Computed values

vdW-DF-cx run on MoZn₄Zr in F4̄3m, neutral Zr antisite on the Zn site (Zr_{Zn}), 24 atoms/cell (remark: doubtful: the average over energy may be far from the value at the Fermi level itself, and can even change the other way) finished: N(E) within ~0.4 eV of E_F = 0.592 states/eV per atom
r2SCAN+rVV10 run on MnFeGe in P31m finished: N(E) within ~0.4 eV of E_F = 0.589 states/eV per atom, spin polarization near E_F = -65.48 %, largest atomic spin magnetic moment = 3.387 μ_B
r2SCAN meta-GGA run on Mo3Se3I in R-3, neutral I-on-Mo antisite, 28-atom cell finished: N(E) within ~0.4 eV of E_F = 0.375 states/eV per atom
SOGGA run on CoTa₂ in I4/mcm, substitutional Ga on the Ta site (Ga_{Ta}), 1/16 substitution finished: N(E) within ~0.4 eV of E_F = 0.937 states/eV per atom
HSE12s run on Nb₂Si₂V in P4/mbm, neutral Nb-site vacancy (v_{Nb}), 30 atoms/cell finished: N(E) within ~0.4 eV of E_F = 0.394 states/eV per atom
r2SCAN meta-GGA run on Mg5In6Al in Immm, neutral Al-on-Mg antisite (site 3 of 3), 36-atom cell finished: N(E) within ~0.4 eV of E_F = 0.380 states/eV per atom
r2SCAN+rVV10 run on La9Co2Sn3 in P-3m1, neutral Co vacancy, 28-atom cell finished: N(E) within ~0.4 eV of E_F = 0.901 states/eV per atom
r2SCAN meta-GGA run on AsBa₂Pt₈ in Cm, neutral As antisite on the Pt site (As_{Pt}) (next to 1 As), 33 atoms/cell finished: N(E) within ~0.4 eV of E_F = 0.509 states/eV per atom
DFT (PBEsol) run on CuSbU in P6₃/mmc, substitutional Y on the U site (Y_{U}), 1/12 substitution finished: N(E) within ~0.4 eV of E_F = 1.530 states/eV per atom, spin polarization near E_F = 29.04 %, total spin magnetic moment of the cell = 20.86 μ_B, largest atomic spin magnetic moment = 2.015 μ_B
HSE06 hybrid DFT run on Ba₃Ge₁₆Ir₄ in Fmmm finished: N(E) within ~0.4 eV of E_F = 0.358 states/eV per atom
DFT (PBEsol) run on Br₂Po₂Th in C2/m (remark: doubtful) finished: N(E) within ~0.4 eV of E_F = 0.183 states/eV per atom
HISS run on NPd₉Te₁₇ in R3m finished: N(E) within ~0.4 eV of E_F = 0.356 states/eV per atom